Calculated properties

According to GGA-PBE, monoclinic Si$_{2}$GeO$_{6}$ (C2, #5) has an energy of mixing from SiO2 and GeO2 in the P3221 structure of 11.64 meV/atom.